Relaxed structures from a DFT study of antisite disorder in ZrSi2 (Cmcm); long-range order parameter 0.49, where 1 is ordered and 0 random

They can include metastable forms, forms that only their symmetry keeps from distorting, and reference structures, such as a clean host or a free molecule. Many lattices were held, and may come from another functional. Learned potentials proposed many of the starting structures, and made any amorphous part.

A periodic cell (136 Si and 68 Zr atoms), relaxed in PBEsol with the lattice free:
204
Lattice="0.0137 -14.6776 -0.0524 3.6672 -0.0561 -15.2396 14.6061 0.0003 3.7965" pbc="T T T"
Si 3.726 -7.999 -14.447
Zr 3.882 -13.321 -14.324
Si 5.653 -11.11 -14.302
Si 6.941 -7.294 -14.337
Si 7.482 -3.4 -13.914
Si 5.64 -0.684 -13.816
Si 6.264 -5.422 -13.019
Si 7.752 -10.953 -12.759
Si 8.674 -8.069 -12.573
Zr 3.559 -6.042 -12.578
Zr 4.677 -3.042 -12.629
Si 3.811 -11.123 -12.52
Zr 5.665 -8.978 -12.473
Si 14.156 -7.672 -12.33
Si 3.307 -0.523 -12.282
Si 10.923 -11.252 -12.079
Si 11.025 -6.707 -12.054
Si 12.906 -3.849 -12.064
Si 9.289 -3.545 -12.057
Zr 7.575 -1.394 -12.078
Zr 14.056 -13.841 -11.975
Zr 5.85 -13.051 -11.995
Zr 11.286 -1.54 -11.871
Zr 9.207 -13.286 -11.67
Zr 13.112 -10.049 -11.436
Zr 16.195 -6.219 -11.41
Si 8.107 -5.733 -11.406
Si 14.174 -1.922 -11.395
Si 10.54 -8.944 -11.121
Si 5.173 -0.986 -10.757
Si 16.47 -0.656 -10.759
Si 11.627 -13.634 -10.718
Si 8.809 -10.692 -10.637
Si 3.914 -8.049 -10.574
Si 7.44 -7.947 -10.572
Si 17.323 -3.85 -10.498
Si 7.212 -3.633 -10.467
Zr 16.038 -11.368 -10.354
Si 5.266 -10.892 -10.358
Si 11.07 -4.043 -10.364
Zr 3.415 -13.149 -10.347
Zr 13.026 -6.04 -10.336
Zr 5.538 -5.868 -10.275
Si 14.855 -4.03 -10.271
Si 14.805 -8.53 -10.162
Si 3.757 -3.895 -10.217
Si 13.471 -12.268 -10.006
Si 9.376 -1.123 -10.032
Si 7.39 -12.663 -9.851
Si 13.127 -0.468 -9.603
Zr 10.989 -11.484 -9.182
Si 5.626 -13.993 -9.147
Si 11.963 -8.812 -9.133
Si 9.331 -13.799 -8.955
Si 11.507 -2.112 -8.99
Zr 2.875 -10.286 -8.855
Si 10.899 -6.572 -8.911
Zr 15.454 -13.711 -8.782
Si 15.418 -6.336 -8.82
Si 9.109 -3.702 -8.776
Zr 5.746 -8.778 -8.637
Zr 9.135 -8.826 -8.598
Si 7.435 -6.44 -8.603
Si 4.226 -1.884 -8.6
Zr 7.046 -1.663 -8.617
Si 13.087 -3.958 -8.467
Zr 15.019 -2.017 -8.503
Si 7.357 -10.847 -8.412
Zr 16.736 -8.817 -8.45
Si 3.575 -7.179 -8.436
Si 5.567 -3.973 -8.327
Si 2.126 -14.35 -8.171
Zr 13.884 -10.469 -8.148
Si 16.626 -3.994 -8.058
Si 12.782 -13.043 -7.725
Si 4.076 -12.845 -7.573
Si 13.938 -7.892 -7.595
Si 16.264 -11.348 -7.441
Si 2.068 -5.611 -7.247
Zr 7.378 -13.282 -7.116
Zr 9.74 -1.316 -7.123
Si 10.405 -13.233 -6.958
Zr 9.383 -5.722 -6.961
Si 11.018 -7.925 -6.883
Si 13.506 -0.524 -6.851
Si 9.281 -11.091 -6.832
Si 7.564 -3.601 -6.79
Si 5.186 -0.48 -6.83
Si 5.543 -10.956 -6.738
Si 3.925 -8.981 -6.706
Si 11.158 -3.604 -6.731
Si 7.275 -7.656 -6.625
Si 3.701 -3.568 -6.598
Zr 12.695 -5.774 -6.508
Si 16.177 -0.542 -6.53
Zr 4.95 -6.159 -6.435
Si 14.7 -3.83 -6.424
Si 2.059 -1.277 -6.399
Zr 16.359 -6.076 -6.216
Si 12.735 -11.362 -5.932
Si 15.449 -8.654 -5.825
Zr 14.778 -13.004 -5.685
Si 11.897 -1.64 -5.423
Zr 9.123 -8.924 -5.29
Zr 7.157 -1.311 -5.26
Zr 2.925 -11.229 -5.209
Si 5.683 -3.736 -5.159
Zr 12.756 -8.664 -5.085
Zr 5.271 -13.181 -5.003
Si 7.471 -11.199 -4.964
Si 3.129 -7.541 -4.951
Si 9.147 -3.239 -4.874
Si 2.381 -14.065 -4.82
Si 16.59 -3.588 -4.781
Si 10.914 -10.763 -4.692
Zr 5.757 -9.001 -4.725
Si 10.507 -6.667 -4.669
Zr 7.55 -5.718 -4.667
Si 12.885 -3.759 -4.701
Si 14.591 -10.484 -4.59
Zr 2.294 -4.99 -4.65
Zr 4.006 -1.661 -4.531
Zr 14.688 -1.709 -4.542
Si 12.569 -14.03 -4.302
Si 14.486 -6.615 -4.349
Si 7.824 -13.658 -4.126
Zr 9.996 -0.73 -3.772
Si 10.176 -12.734 -3.642
Si 16.049 -11.925 -3.478
Si 5.11 -5.725 -3.407
Si 3.518 -9.163 -3.191
Si 8.144 -7.842 -3.09
Si 11.008 -3.237 -3.119
Si 5.346 -11.157 -3.018
Si 8.976 -10.67 -2.927
Zr 12.285 -5.737 -2.859
Si 9.446 -5.055 -2.916
Si 5.908 -0.493 -2.885
Si 16.117 -9.21 -2.763
Zr 10.972 -8.724 -2.773
Si 4.092 -3.632 -2.754
Zr 6.949 -3.142 -2.806
Si 12.797 -1.188 -2.678
Si 2.123 -1.041 -2.691
Zr 3.703 -13.309 -2.571
Si 1.867 -11.02 -2.626
Si 0.875 -4.049 -2.552
Si 14.662 -4.172 -2.536
Zr 14.617 -13.769 -2.418
Si 13.74 -8.015 -2.438
Si 2.057 -6.483 -2.414
Si 12.152 -12.563 -2.326
Si 6.207 -8.696 -2.032
Si 7.79 -13.114 -1.769
Zr 13.81 -10.615 -1.832
Si 9.964 -13.87 -1.369
Zr 7.305 -5.94 -1.325
Si 7.125 -10.906 -1.173
Si 4.519 -7.03 -1.193
Si 10.209 -6.582 -1.174
Si 12.691 -3.634 -1.103
Si 3.738 -11.039 -1.05
Si 11.143 -10.617 -0.855
Zr 2.046 -8.816 -0.872
Zr 10.871 -1.67 -0.896
Si 1.983 -14.286 -0.822
Si 5.762 -13.839 -0.834
Si 14.346 -6.183 -0.803
Si 2.701 -3.656 -0.816
Zr 4.19 -1.454 -0.842
Zr 8.85 -8.897 -0.686
Zr 14.985 -2.126 -0.691
Si 8.883 -3.655 -0.639
Zr 0.46 -1.932 -0.631
Si 5.901 -3.597 -0.411
Zr 7.599 -1.186 -0.381
Si 13.214 -0.302 -0.447
Zr 0.951 -5.445 -0.161
Zr 15.487 -8.634 -0.136
Zr 12.33 -8.048 0.017
Zr 11.86 -12.993 0.288
Si 12.075 -5.452 0.284
Zr 5.262 -9.335 0.426
Zr 3.854 -13.151 0.808
Zr 9.05 -11.777 0.779
Si 13.429 -10.748 0.828
Zr 14.993 -13.372 0.956
Si 7.295 -7.58 0.961
Si 9.782 -0.212 1.015
Si 6.248 -11.938 1.078
Si 10.89 -3.52 1.104
Zr 9.25 -5.736 1.307
Si 10.431 -9.377 1.388
Zr 5.504 -5.606 1.381
Si 7.487 -3.497 1.432
Si 5.746 -0.462 1.419
Si 7.836 -13.829 1.913
Zr 12.294 -1.262 1.856
Si 14.366 -7.233 1.974
Si 13.299 -3.899 2.266
Si 11.373 -11.403 2.355
Si 12.978 -13.345 2.824
Si 14.749 -11.114 2.985
Zr 12.83 -9.19 2.963

A periodic cell (136 Si and 68 Zr atoms), relaxed in PBEsol with the lattice free:
204
Lattice="3.7771 -0.029 -15.2637 15.2319 -0.0351 3.8477 0.0376 -14.02 3.7954" pbc="T T T"
Si 6.015 -0.772 -14.412
Si 3.668 -6.385 -12.392
Zr 5.248 -2.345 -12.437
Zr 5.838 -8.301 -12.34
Si 9.886 -3.13 -11.959
Zr 14.987 -1.255 -11.996
Si 7.278 -4.967 -11.836
Si 8.904 -8.159 -11.748
Si 8.047 -1.672 -11.584
Zr 9.77 -5.525 -10.685
Si 3.155 -3.472 -10.71
Zr 12.392 -3.165 -10.673
Si 3.585 -8.018 -10.551
Si 15.081 -3.631 -10.634
Si 10.43 -1.213 -10.623
Zr 3.992 -12.564 -10.537
Si 5.649 -10.296 -10.499
Zr 5.073 -5.288 -10.452
Si 7.316 -7.068 -10.402
Si 18.712 -3.428 -10.353
Si 17.127 -0.571 -10.423
Si 13.009 -0.419 -10.372
Si 6.669 -3.033 -10.205
Si 6.994 -12.269 -10.021
Si 11.605 -7.458 -9.98
Si 5.223 -1.193 -9.901
Zr 14.32 -6.167 -9.572
Si 9.652 -10.894 -9.458
Si 14.284 -8.972 -9.428
Si 15.732 -10.835 -8.883
Zr 17.27 -8.587 -8.901
Si 11.81 -5.292 -8.869
Si 3.82 -10.433 -8.767
Zr 9.208 -8.328 -8.78
Zr 2.748 -1.26 -8.819
Zr 15.036 -1.324 -8.839
Zr 5.622 -8.235 -8.676
Si 3.385 -6.543 -8.689
Zr 7.584 -5.061 -8.7
Si 16.524 -3.88 -8.726
Si 9.915 -3.479 -8.72
Si 5.687 -13.661 -8.42
Si 7.288 -10.323 -8.415
Si 4.788 -3.157 -8.412
Zr 7.84 -1.299 -8.401
Si 13.159 -12.783 -8.329
Zr 11.547 -1.343 -8.198
Si 8.109 -13.362 -8.07
Si 11.566 -10.154 -8.102
Si 13.526 -3.505 -8.139
Si 17.808 -1.501 -8.128
Si 10.709 -13.112 -8.011
Si 14.959 -7.801 -7.403
Si 13.94 -10.069 -7.171
Si 11.429 -7.81 -7.214
Zr 5.201 -5.514 -7.006
Si 17.367 -10.453 -6.873
Zr 16.881 -5.891 -6.861
Zr 9.888 -5.675 -6.892
Zr 3.873 -12.578 -6.816
Zr 15.362 -12.378 -6.778
Zr 9.319 -11.254 -6.825
Si 7.533 -7.263 -6.844
Si 5.166 -10.141 -6.67
Si 7.706 -3.443 -6.671
Zr 13.301 -5.751 -6.565
Si 11.504 -3.535 -6.579
Si 5.696 -1.535 -6.564
Si 6.674 -12.091 -6.511
Si 13.551 -0.796 -6.465
Zr 15.627 -2.861 -6.387
Si 3.849 -7.707 -6.273
Si 9.547 -0.777 -6.333
Zr 3.221 -2.904 -6.141
Zr 12.168 -11.87 -5.832
Si 12.161 -9.216 -5.415
Si 9.93 -13.329 -5.105
Si 15.547 -10.085 -5.113
Zr 9.442 -8.387 -5.048
Si 14.126 -7.922 -4.974
Si 5.641 -3.452 -4.966
Si 17.111 -12.822 -4.854
Si 4.014 -0.704 -4.85
Si 7.63 -10.521 -4.825
Si 11.382 -6.334 -4.826
Zr 7.489 -5.468 -4.801
Si 15.278 -5.114 -4.838
Si 13.293 -3.627 -4.809
Zr 5.961 -8.339 -4.689
Si 17.501 -4.019 -4.657
Si 9.753 -3.866 -4.713
Si 5.805 -13.414 -4.647
Zr 3.197 -9.955 -4.641
Zr 11.398 -1.573 -4.557
Si 15.195 -0.813 -4.621
Si 2.002 -7.534 -4.514
Zr 7.849 -1.879 -4.52
Zr 3.856 -5.415 -4.408
Si 10.088 -10.85 -4.04
Si 17.231 -8.662 -3.693
Zr 14.666 -12.252 -3.615
Si 5.535 -10.811 -3.462
Si 8.561 -12.547 -3.256
Si 12.609 -10.526 -3.276
Si 11.828 -8.189 -3.164
Si 5.523 -1.616 -3.167
Zr 13.39 -5.859 -3.084
Si 2.65 -3.141 -3.083
Zr 15.39 -2.971 -3.145
Zr 3.725 -12.816 -3
Si 16.983 -10.922 -2.977
Si 11.555 -3.904 -3.035
Si 3.875 -7.701 -2.948
Si 7.89 -7.551 -2.904
Zr 16.927 -5.966 -2.875
Si 16.48 -14.033 -2.834
Zr 11.524 -12.875 -2.682
Si 15.112 -7.936 -2.653
Si 7.88 -4.011 -2.693
Si 2.25 -0.77 -2.691
Si 16.84 -0.652 -2.662
Si 5.874 -5.658 -2.588
Si 9.548 -0.842 -2.617
Zr 10.007 -5.994 -2.53
Si 13.704 -0.892 -2.533
Si 2.075 -10.839 -2.286
Si 9.771 -8.952 -2.097
Si 14.681 -10.137 -1.936
Si 6.23 -9.101 -1.917
Zr 6.401 -13.036 -1.831
Si 11.611 -1.915 -1.79
Zr 3.361 -5.246 -1.412
Si 0.755 -6.448 -1.205
Si 4.263 -10.713 -1.148
Zr 7.433 -1.953 -1.079
Si 13.91 -3.772 -1
Si 1.911 -13.086 -0.934
Si 16.387 -4.249 -0.856
Zr 4.078 -1.693 -0.945
Si 13.569 -13.011 -0.817
Si 11.543 -11.098 -0.81
Si 5.126 -7.383 -0.79
Si 12.039 -6.925 -0.831
Si 9.312 -3.968 -0.773
Zr 16.151 -12.208 -0.654
Zr 2.416 -8.55 -0.673
Si 7.643 -6.22 -0.737
Zr 9.215 -12.791 -0.57
Si 7.59 -10.538 -0.613
Si 5.737 -4.115 -0.577
Si 13.255 -9.005 -0.382
Si 1.835 -3.153 -0.411
Zr 15.519 -1.594 -0.417
Zr 14.812 -6.547 -0.25
Si 9.967 -1.189 -0.067
Si 15.846 -9.347 0.202
Si 12.456 -4.808 0.543
Si 7.063 -13.608 0.746
Zr 9.808 -9.945 0.741
Si 7.878 -8.147 0.72
Zr 12.524 -2.096 0.737
Zr 4.121 -12.819 0.802
Zr 10.024 -6.105 0.821
Si 5.763 -10.648 0.885
Si 0.322 -7.742 0.877
Si 3.714 -3.556 1.025
Si 5.823 -2.06 1.117
Si 4.369 -8.765 1.28
Zr 1.697 -5.326 1.28
Zr 11.717 -13.001 1.408
Si 2.485 -10.604 1.384
Si 12.412 -10.401 1.442
Si 14.536 -11.59 1.504
Zr 4.855 -6.075 1.464
Zr 7.578 -4.294 1.456
Si 11.634 -8.078 1.698
Zr 15.177 -4.081 1.677
Si 10.044 -3.34 1.984
Si 13.582 -6.235 2.075
Zr 8.151 -0.997 2.102
Zr 14.295 -8.71 2.344
Si 7.201 -6.912 2.59
Si 7.579 -10.385 2.742
Si 5.819 -13.617 2.777
Si 0.259 -10.5 2.751
Zr 8.672 -12.927 2.86
Si 2.6 -13.099 3.004
Si 10.677 -10.973 3.138
Si 11.333 -5.975 3.108
Zr 15.261 -1.265 3.126
Si 13.168 -3.179 3.166
Zr 4.795 -10.881 3.36
Zr 9.406 -8.418 3.384
Si 13.553 -13.736 3.498
Si 15.916 -10.65 3.516
Si 8.978 -5.547 3.472
Zr 13.309 -11.089 4.008
Si 12.098 -8.245 4.092
Zr 13.575 -5.668 4.604
Si 6.843 -12.77 4.771
Zr 11.068 -12.971 4.92
Si 8.83 -10.916 4.942
Zr 15.722 -12.788 5.088
Si 13.342 -13.395 6.347

A periodic cell (136 Si and 68 Zr atoms), relaxed in PBEsol with the lattice free:
204
Lattice="3.8621 -0.2933 -14.9215 -15.6933 -0.1106 -3.7884 -3.886 14.0324 0.294" pbc="T T T"
Zr -13.442 7.979 -18.309
Si -11.763 10.185 -17.655
Si -11.777 5.968 -17.616
Si -13.061 12.863 -17.623
Zr -7.571 1.386 -17.394
Si -9.748 3.046 -17.42
Si -11.896 3.779 -16.676
Zr -7.562 9.822 -16.731
Si -12.473 0.649 -16.419
Si -7.782 7.102 -16.368
Si -9.888 0.579 -16.311
Si -9.787 5.726 -16.075
Si -1.594 1.062 -15.972
Zr -5.878 5.272 -15.935
Si -3.932 7.317 -15.916
Zr -15.164 12.18 -15.926
Zr -11.877 7.939 -15.823
Zr -1.897 5.472 -15.708
Si -10.005 10.066 -15.675
Si -8.211 3.718 -15.6
Zr -13.713 5.411 -15.622
Si -13.508 10.091 -15.639
Si -5.847 0.74 -15.47
Si -3.89 3.431 -15.493
Zr -11.681 12.19 -15.323
Zr -3.618 12.529 -15.314
Zr -8.3 12.407 -15.144
Si -5.965 10.984 -14.891
Zr -6.073 8.164 -14.544
Si 2.961 2.254 -14.371
Zr -8.156 1.232 -14.245
Si -12.477 1.319 -14.197
Zr -10.794 3.698 -14.242
Zr -9.446 7.714 -14.211
Si -4.006 9.812 -14.069
Si 1.311 3.893 -14.02
Si 0.151 6.219 -13.951
Si -8.078 9.989 -13.952
Si -15.63 10.209 -14.04
Si -13.772 13.301 -13.959
Zr 0.221 1.272 -13.869
Si -13.741 3.28 -13.921
Si 0.62 10.183 -13.927
Si -5.886 13.292 -13.942
Zr -3.685 1.302 -13.808
Si -2.026 3.495 -13.781
Si -11.699 9.822 -13.809
Zr -6.21 3.358 -13.748
Si -11.726 6.264 -13.647
Zr -4.221 5.697 -13.471
Si -7.368 5.887 -13.495
Si -2.145 7.62 -13.482
Zr -13.805 8.092 -13.438
Si -1.942 13.01 -13.221
Si -9.965 13.315 -13.167
Si -10.482 1.275 -12.879
Zr -1.802 10.29 -12.796
Si -6.154 10.071 -12.505
Si -12.298 12.252 -12.362
Zr -15.818 12.633 -12.435
Zr 0.308 8.203 -12.151
Si -13.846 10.424 -12.193
Zr -9.9 10.774 -12.156
Si -1.653 0.463 -12.127
Si -5.826 1.28 -12.052
Zr -4.315 12.045 -12.095
Si 0.195 3.207 -11.875
Si -3.866 3.501 -11.908
Zr -13.522 5.128 -11.931
Zr -1.561 5.429 -11.887
Zr -7.593 12.5 -11.92
Zr -4.312 8.294 -11.765
Zr -9.906 5.427 -11.707
Si -15.657 7.225 -11.694
Zr -7.887 8.089 -11.734
Si -11.535 3.175 -11.639
Zr -11.484 8.227 -11.582
Zr -8.275 2.379 -11.386
Zr -6.304 5.275 -11.083
Si -9.531 -0.112 -11.025
Si -1.929 12.383 -10.793
Si -14.002 8.5 -10.491
Si -15.601 10.578 -10.428
Zr -3.476 1.265 -10.346
Si -3.732 6.035 -10.285
Si -3.274 10.29 -10.342
Si -13.65 2.958 -10.167
Si -1.706 3.329 -10.158
Zr -10.664 13.243 -10.226
Si 0.177 6.133 -10.017
Si -5.849 12.997 -9.959
Zr -1.657 8.14 -9.947
Zr -6.005 10.265 -9.899
Si -5.498 3.047 -9.847
Si -11.501 10.449 -9.849
Si -11.566 1.463 -9.696
Si -10.043 3.415 -9.708
Si -8.416 6.181 -9.704
Si -11.796 6.311 -9.74
Si -0.772 1.04 -9.398
Si -6.605 7.706 -9.42
Zr -15.24 12.907 -9.091
Si -7.796 1.386 -8.916
Si -7.738 3.864 -8.938
Si -13.67 0.17 -8.768
Si -4.305 8.119 -8.813
Zr -9.802 8.388 -8.842
Si -13.84 10.384 -8.769
Si 1.682 0.705 -8.741
Si -5.426 0.827 -8.658
Si -15.588 7.292 -8.655
Zr -3.64 12.398 -8.593
Si -12.614 12.454 -8.586
Si -1.7 10.479 -8.504
Si 0.16 3.259 -8.353
Si -3.621 3.223 -8.273
Zr -1.849 5.31 -8.28
Zr -13.787 5.132 -8.198
Zr -5.429 5.41 -8.196
Si -11.967 3.182 -8.059
Si -10.017 11.057 -8.011
Zr -7.732 12.505 -8.035
Zr -10.088 5.184 -7.819
Si -9.66 0.466 -7.731
Si -2.578 1.018 -7.732
Si -11.999 7.428 -7.482
Si -7.819 7.157 -7.377
Si -2.248 8.255 -7.391
Si -5.327 10.261 -7.356
Zr -17.522 11.518 -7.405
Si -15.239 9.87 -6.914
Zr -6.274 2.701 -6.766
Zr -10.885 13.486 -6.756
Zr -12.091 0.843 -6.679
Zr 0.001 1.107 -6.665
Si -1.729 3.182 -6.603
Si -15.901 5.913 -6.647
Si -3.725 6.569 -6.552
Si -1.905 13.059 -6.635
Si -14.134 2.821 -6.509
Si -5.526 12.797 -6.458
Si -4.477 0.532 -6.375
Si -10.124 2.688 -6.409
Si 0.076 5.498 -6.378
Si -7.619 5.076 -6.269
Si -3.241 10.981 -6.255
Si -7.844 10.514 -6.054
Zr -13.944 12.167 -6.086
Si -12.137 5.427 -6.019
Si -9.533 8.608 -5.969
Si -11.431 10.934 -5.99
Si -4.659 4.56 -5.671
Si -5.938 8.823 -5.577
Si -13.277 9.333 -5.573
Si -1.621 9.362 -5.42
Si -8.158 1.33 -5.323
Si -15.271 7.759 -5.226
Si -9.833 4.839 -5.13
Si -17.299 13.002 -5.102
Si -2.167 0.218 -4.923
Si -11.695 7.521 -4.942
Si -12.254 2.895 -4.768
Si -7.586 7.107 -4.842
Si -17.543 10.566 -4.778
Si 0.075 3.079 -4.685
Zr -14.432 4.8 -4.653
Zr -2.033 5.167 -4.706
Si -10.198 0.343 -4.616
Si -5.92 0.809 -4.427
Si -3.793 7.505 -4.421
Si -4.291 12.203 -4.377
Si -7.383 3.47 -4.268
Zr -14.406 1.231 -4.193
Si -2.366 2.448 -4.245
Si -9.931 10.44 -4.185
Zr -8.212 12.61 -4.226
Si -6.327 10.694 -4.003
Zr -11.679 12.788 -3.813
Si -5.557 5.799 -3.701
Si -13.438 10.796 -3.618
Zr -4.834 3.207 -3.37
Zr 0.044 0.623 -3.3
Zr -9.645 7.825 -3.252
Zr -11.731 5.202 -3.239
Zr -13.677 8.123 -3.076
Si -9.416 3.677 -2.922
Zr -1.799 8.416 -2.904
Si -3.793 0.735 -2.754
Si -7.788 5.781 -2.776
Zr -5.827 8.387 -2.824
Si -4.06 10.474 -2.553
Si -5.932 12.793 -2.583
Zr -7.843 1.496 -2.415
Si -3.394 5.536 -2.328
Si -13.752 13.442 -2.193
Zr -1.484 3.507 -1.915
Zr -8.252 10.252 -1.925
Si -9.837 12.793 -1.916
Si -1.631 0.8 -1.075
Si -3.809 7.678 -1.126
Si -4.198 3.512 -0.772
Si -1.5 5.918 -0.728
Si -5.807 10.282 -0.679
Zr -4.159 12.456 -0.512
